SnTiO4 [Cm], Al at the Sn position, Wyckoff site 2a, (x, y, z) = (0.68, 0, 0.15), atomic chemical potentials minimizing the defect formation energy; r2SCAN with HSE06 band edges; ΔH_f (E_F = E_VBM + E_g/2) 0.60 eV
PZT 75/25 [P1], Gd at the Pb position, Wyckoff site 1a, (x, y, z) = (0, 0, 0), atomic chemical potentials minimizing the defect formation energy; r2SCAN with HSE06 band edges (remark: further charges may be stable); ΔH_f (E_F = E_VBM + E_g/2) 0.35 eV
zinc metagermanate ilmenite, Cl at the O position, growth conditions giving the lowest defect formation energy; r2SCAN with HSE06 band edges; ΔH_f (E_F = E_VBM + E_g/2) 1.46 eV
BeZn3Se4 [P-43m], Zn interstitial, growth conditions giving the lowest defect formation energy; r2SCAN with HSE06 band edges; ΔH_f (E_F = E_VBM + E_g/2) 2.12 eV
BaZrO3 [I4/mcm], interstitial Zr, in the growth that favours it most; r2SCAN with HSE06 band edges; ΔH_f (E_F = E_VBM + E_g/2) 0.38 eV
Ba5Si2N6 [P212121], S at the N position, 4a position, fractional coordinates 0.14, 0.56, 0.56, equilibrated with the crystal's decomposition phases; r2SCAN with HSE06 band edges (remark: further charges may be stable); ΔH_f (E_F = E_VBM + E_g/2) 1.92 eV
Zr2CaTeO8 [Cmmm], Nb at the Zr position, growth conditions giving the lowest defect formation energy; r2SCAN with HSE06 band edges; ΔH_f (E_F = E_VBM + E_g/2) 0.03 eV
scheelite yttrium niobate, Ti at the Nb position, growth conditions giving the lowest defect formation energy; r2SCAN with HSE06 band edges (remark: further charges may be stable); ΔH_f (E_F = E_VBM + E_g/2) -0.03 eV
rubidium tungstate [C2/m], F at the O position, 4i site, fractional coordinates 0.41, 0, 0.65, growth regime where this defect forms most readily; r2SCAN with HSE06 band edges; ΔH_f (E_F = E_VBM + E_g/2) 0.69 eV
Ta2Ni3S8 [Pbam], Mn on Ni's site, site 4g at 0.15 0.27 0, in the growth that favours it most; r2SCAN with HSE06 band edges; ΔH_f (E_F = E_VBM + E_g/2) 0.34 eV
barium tetragermanate [P321], Ba interstitial, growth conditions giving the lowest defect formation energy; r2SCAN with HSE06 band edges (remark: The perfect crystal gains by a distortion that a defect or a carrier set off in another calculation, so it is probably unstable at 0 K, and these numbers are for the undistorted form); ΔH_f (E_F = E_VBM + E_g/2) 1.42 eV
pre-perovskite PTO, Nb at the Ti position, growth conditions giving the lowest defect formation energy; r2SCAN with HSE06 band edges (remark: further charges may be stable); ΔH_f (E_F = E_VBM + E_g/2) -0.36 eV